hydroxyl-covered (0001) face of alpha-Al₂O₃ bearing 15.3 bridged OH groups per square nanometre, surface O atom (bonded to 2 Al, and to W of the adsorbate; 0.1 Å above the adsorbate-free surface's top heavy atom) beside the adsorbed product of the step O-H* + O-WCl4* → (O)2WCl3* + HCl (earlier: WCl5 binds at O-H and loses Cl as HCl), surface coverage 0.73 nm⁻²; r2SCAN ΔSCF on r2SCAN+rVV10 geometries (remark: its lab check passed, but had no case like this; the product may have lower forms; less sure, as electrons probably drifted into a level that the hole pulls down); O 1s BE (vs. E_vac of the adsorbate-free surface, one-point calibration to experiment): 534.99 eV; O 1s core-level shift with respect to the substrate line: 0.75 eV; final-state component of the O 1s CLS (referenced to the substrate line): -0.78 eV
amorphous HfO₂ bearing 6.7 OH groups per square nanometer, surface O atom (bonded to 2 Hf; 1.0 Å below the adsorbate-free surface's top heavy atom) beside the adsorbed product of the step O-H* + O-Hf(NEtMe)3* → (O)2Hf(NEtMe)2* + HNEtMe (earlier: Hf(NEtMe)4 binds at O-H and loses NEtMe as HNEtMe), surface coverage 0.84 nm⁻²; HSE06 ΔSCF on r2SCAN+rVV10 geometries (remark: its lab check passed, but had no case like this; one small patch, and a learned potential made the glass; the product may have lower forms); O 1s BE (vs. E_vac of the adsorbate-free surface, one-point calibration to experiment): 533.82 eV; O 1s core-level shift with respect to the substrate line: -0.53 eV
α-cristobalite SiO2(101) with 4.9 single silanols per nm², surface O atom (bonded to H and Si, and to In of the adsorbate; donating an H bond to O; 0.3 Å below the adsorbate-free surface's top heavy atom) beside intact adsorbed InMe2Cl, coverage 0.61 per nm²; HSE06 ΔSCF on r2SCAN+rVV10 geometries (remark: its lab check passed, but had no case like this); O 1s BE (vs. E_vac of the adsorbate-free surface, one-point calibration to experiment): 538.99 eV; O 1s core-level shift with respect to the substrate line: 1.03 eV
Ti₃AlC(001)/amorphous HfO₂/Ti₃AlC(001), O atom (bonded to 4 Hf at 2.04 to 2.56 Å; 3.2 Å from the defect's centre; 4.5 Å into the amorphous HfO2 from the electrode's outer plane) at F on O's site (1.8 Å into the amorphous HfO2 from the electrode's outer plane) in a stack; r2SCAN ΔSCF (remark: atoms' shifts narrowly missed their lab check; one small model of the interface; the stack's own moments are left out; the oxide's binding energies are probably too high); O 1s CEBE (zero at E_F, scale calibrated to one measured line): 531.21 eV
hydroxylated bixbyite In2O3(111), with 3.4 bridging OH per nm², surface O atom (bonded to 3 In, and to In of the adsorbate; 0.4 Å below the adsorbate-free surface's top heavy atom) beside the adsorbed product of the step O-InMe2* + H2O → O-InMe(OH)* + CH4 (earlier: InMe3 binds at O-H and loses Me as CH4), coverage 0.56 per nm²; HSE06 ΔSCF on r2SCAN+rVV10 geometries (remark: its lab check passed, but had no case like this; the product may have lower forms); O 1s BE (vs. E_vac of the adsorbate-free surface, one-point calibration to experiment): 534.19 eV; O 1s core-level shift with respect to the substrate line: 0.36 eV
(0001)-oriented hexagonal La₂O₃ with a hydroxylated surface carrying 10.0 OH sites per nm², surface O atom (bonded to 2 H and 2 La; donating 2 H bonds to O; 0.3 Å above the adsorbate-free surface's top heavy atom) beside intact adsorbed hexafluoroacetylacetone (enol), surface coverage 0.83 nm⁻²; HSE06 ΔSCF on r2SCAN+rVV10 geometries (remark: its lab check passed, but had no case like this; one of several forms of this termination; the surface is metastable, as it has a lower form; a bond of the surface opens; a little less sure, as it converged slowly); O 1s BE (vs. E_vac of the adsorbate-free surface, one-point calibration to experiment): 536.58 eV
clean monoclinic ZrO₂(1̄11) slab, surface O atom (bonded to 2 Zr, and to Si of the adsorbate; 0.1 Å above the adsorbate-free surface's top heavy atom) beside intact adsorbed SiH2Cl2, surface coverage 0.75 nm⁻²; HSE06 ΔSCF on r2SCAN+rVV10 geometries (remark: its lab check passed, but had no case like this; at best metastable, as a reacted form is lower); O 1s BE (vs. E_vac of the adsorbate-free surface, one-point calibration to experiment): 535.83 eV; O 1s core-level shift with respect to the substrate line: 0.65 eV
GaAs (110) face with all top gallium sites singly occupied by OH and all top arsenic sites singly occupied by hydrogen, surface O atom (bonded to H and Ga, and to In of the adsorbate; level with the adsorbate-free surface's top heavy atom) beside the adsorbed product of the step O-H* + InMe3 → O-InMe2* + CH4, surface coverage 0.74 nm⁻²; PBEsol ΔSCF on r2SCAN+rVV10 geometries (remark: its lab check passed, but had no case like this; the surface is metastable, as it has a lower form; the product may have lower forms); O 1s BE (vs. E_vac of the adsorbate-free surface, one-point calibration to experiment): 536.53 eV
amorphous Ta₂O₅ bearing 4.7 OH groups per square nanometer, surface O atom (bonded to 2 Ta, and to Ti of the adsorbate; 2.9 Å below the adsorbate-free surface's top heavy atom) beside the adsorbed product of the step O-Ti(NMe2)3* + H2O → O-Ti(NMe2)2(OH)* + HNMe2 (earlier: Ti(NMe2)4 binds at O-H and loses NMe2 as HNMe2), surface coverage 0.79 nm⁻²; r2SCAN ΔSCF on r2SCAN+rVV10 geometries (remark: its lab check passed, but had no case like this; one small patch, and a learned potential made the glass; the surface is metastable, as it has a lower form; the product may have lower forms); O 1s BE (vs. E_vac of the adsorbate-free surface, one-point calibration to experiment): 535.15 eV; O 1s core-level shift with respect to the substrate line: -0.09 eV; O 1s BE shift from the substrate line (initial-state part only): -0.05 eV; final-state component of the O 1s CLS (referenced to the substrate line): -0.04 eV
clean (110) surface of molybdenum, O atom (bonded to C and Hf, and to Mo of the surface; one of 3 alike) of intact adsorbed Hf(OtBu)4, surface coverage 0.65 nm⁻²; RPBE ΔSCF on r2SCAN+rVV10 geometries (remark: its lab check passed, but had no case like this); binding energy of the O 1s photoemission line (zero at the Fermi level, calibrated using one measured line): 531.25 eV
orthorhombic Hf₀.₅Zr₀.₅O₂ film between (001)-oriented tungsten electrodes, with 6.0 extra oxygen atoms per square nanometer, O atom (bonded to 2 Zr at 2.11 to 2.18 Å and 1 W at 2.11 Å; 1.8 Å from the defect's centre; 2.0 Å into the orthorhombic Hf0.5Zr0.5O2 from the electrode's outer plane that the polarization points towards) at an O vacancy (2.1 Å into the orthorhombic Hf0.5Zr0.5O2 from the electrode's outer plane that the polarization points towards) in a stack; LAK ΔSCF on r2SCAN geometries (remark: atoms' shifts narrowly missed their lab check; one small model of the interface; the stack has a lower, rebuilt form; the oxide's binding energies are probably too high); O 1s CEBE (zero at E_F, scale calibrated to one measured line): 530.34 eV
bare W(110), O atom (bonded to H, and to 3 W of the surface) of intact adsorbed OH, coverage 0.88 per nm²; RPBE ΔSCF on r2SCAN+rVV10 geometries (remark: its lab check passed, but had no case like this); binding energy of the O 1s photoemission line (zero at the Fermi level, calibrated using one measured line): 532.68 eV
OH- and H-passivated Ge(100)-2×1 (one of each per dimer, OH lining one side of the row and H the other), surface O atom (bonded to Ge, and to W of the adsorbate; level with the adsorbate-free surface's top heavy atom) beside the adsorbed product of the step O-H* + WF6 → O-WF5* + HF, surface coverage 0.78 nm⁻²; r2SCAN ΔSCF on r2SCAN+rVV10 geometries (remark: its lab check passed, but had no case like this; the product may have lower forms; less sure, as electrons probably drifted into a level that the hole pulls down); O 1s BE (vs. E_vac of the adsorbate-free surface, one-point calibration to experiment): 536.38 eV
amorphous Al2O3 between TaN(001) electrodes, O atom (bonded to 3 Al at 1.81 to 1.99 Å and 1 Ta at 2.19 Å; 2.0 Å into the amorphous Al2O3 from the electrode's outer plane) in a stack; r2SCAN ΔSCF (remark: atoms' shifts narrowly missed their lab check; one small model of the interface; the stack has a lower, rebuilt form; the oxide's binding energies are probably too high); O 1s CEBE (zero at E_F, scale calibrated to one measured line): 532.29 eV
Si₀.₅Ge₀.₅(100) passivated with OH on the Si end and H on the Ge end of every dimer, switching sides from one dimer to the next in the row, O atom (bonded to 2 Si of the surface) of adsorbed atomic O, surface coverage 0.82 nm⁻²; r2SCAN ΔSCF on r2SCAN+rVV10 geometries (remark: one random arrangement of the alloy; a bond of the surface opens); O 1s BE (vs. E_vac of the adsorbate-free surface, one-point calibration to experiment): 535.61 eV
wurtzite ZnO(101̄0) bearing 11.9 F per nm² after fluorination, surface O atom (bonded to 2 Zn, and to Ti of the adsorbate; 1.6 Å below the adsorbate-free surface's top heavy atom) beside reacted TiCl4 (split into Cl3Ti (on F, O and Zn) and Cl (on Zn)), surface coverage 0.75 nm⁻²; HSE06 ΔSCF on r2SCAN+rVV10 geometries (remark: its lab check passed, but had no case like this; the surface is metastable, as it has a lower form; other products may be lower); O 1s BE (vs. E_vac of the adsorbate-free surface, one-point calibration to experiment): 538.00 eV; O 1s core-level shift with respect to the substrate line: 0.75 eV
amorphous InGaZnO₄ bearing 6.9 OH groups per square nanometer, O atom (in C8H20N2OTa; bonded to H and Ta, and to Ga of the surface) of the adsorbed product of the step O-Ta(NtBu)(NEt2)2* + H2O → O-Ta(NtBu)(NEt2)(OH)* + HNEt2 (earlier: Ta(NtBu)(NEt2)3 binds at O-H and loses NEt2 as HNEt2), surface coverage 0.86 nm⁻²; PBEsol ΔSCF on r2SCAN+rVV10 geometries (remark: its lab check passed, but had no case like this; one small patch, and a learned potential made the glass; the surface is metastable, as it has a lower form; the product may have lower forms); O 1s BE (vs. E_vac of the adsorbate-free surface, one-point calibration to experiment): 536.85 eV; O 1s core-level shift with respect to the substrate line: 2.21 eV
Cl–Si(100)(2×1) with one Si–Cl bond per dimer atom, O atom (in C4H11O3P; bonded to H and P; donating an H bond to Cl; one of 2 alike) of reacted BuPO3H2 (bonded to the surface, from which Cl came loose), surface coverage 0.42 nm⁻²; r2SCAN ΔSCF on r2SCAN+rVV10 geometries (remark: its lab check passed, but had no case like this; other products may be lower); O 1s BE (vs. E_vac of the adsorbate-free surface, one-point calibration to experiment): 539.00 eV
O-covered Ir(111) (0.25 ML, fcc sites, 2×2), surface O atom (bonded to Ir, and to C of the adsorbate; 0.8 Å above the adsorbate-free surface's top heavy atom) beside intact adsorbed C2H2, surface coverage 0.98 nm⁻²; PBEsol ΔSCF on r2SCAN+rVV10 geometries (remark: a bond of the surface opens); binding energy of the O 1s photoemission line (zero at the Fermi level, calibrated using one measured line): 531.17 eV
a-HfO₂ between two TaN(001) contacts (4.8 extra O/nm²), added O atom (bonded to 1 Ta at 2.02 Å and 2 Hf at 2.12 Å; 1.9 Å into the amorphous HfO2 from the electrode's outer plane) at interstitial O (1.9 Å into the amorphous HfO2 from the electrode's outer plane) in a stack; r2SCAN ΔSCF (remark: atoms' shifts narrowly missed their lab check; one small model of the interface; the stack has a lower, rebuilt form; includes a wider rearrangement of the stack; the oxide's binding energies are probably too high); O 1s CEBE (zero at E_F, scale calibrated to one measured line): 530.04 eV
bare (110) surface of rutile TiO₂, surface O atom (bonded to 2 Ti, and to Mo of the adsorbate; 0.1 Å above the adsorbate-free surface's top heavy atom) beside reacted MoO2Cl2 (split into ClMoO2 (on O and Ti) and Cl (on Ti)), surface coverage 0.87 nm⁻²; HSE06 ΔSCF on r2SCAN+rVV10 geometries (remark: its lab check passed, but had no case like this; other products may be lower); O 1s BE (vs. E_vac of the adsorbate-free surface, one-point calibration to experiment): 537.10 eV; O 1s core-level shift with respect to the substrate line: 0.96 eV
hydroxylated β-Ga₂O₃(010) surface with 5.8 terminal and 5.8 bridging OH groups per nm², O atom (in CH4GaO; bonded to H and Ga, and to Ga of the surface; accepting an H bond from O) of the adsorbed product of the step O-GaMe2* + H2O → O-GaMe(OH)* + CH4 (earlier: GaMe3 binds at O-H and loses Me as CH4), surface coverage 0.73 nm⁻²; HSE06 ΔSCF on r2SCAN+rVV10 geometries (remark: its lab check passed, but had no case like this; the product may have lower forms); O 1s BE (vs. E_vac of the adsorbate-free surface, one-point calibration to experiment): 537.28 eV; O 1s core-level shift with respect to the substrate line: 1.52 eV
hydroxylated rutile SnO₂(110) with surface densities of 4.7 terminal and 4.7 bridging OH per nm², surface O atom (bonded to H and Sn, and to In of the adsorbate; donating an H bond to O; 0.1 Å above the adsorbate-free surface's top heavy atom) beside the adsorbed product of the step O-H* + InMe3 → O-InMe2* + CH4, surface coverage 0.78 nm⁻²; PBEsol ΔSCF on r2SCAN+rVV10 geometries (remark: its lab check passed, but had no case like this; the product may have lower forms); O 1s BE (vs. E_vac of the adsorbate-free surface, one-point calibration to experiment): 536.98 eV; O 1s core-level shift with respect to the substrate line: 1.04 eV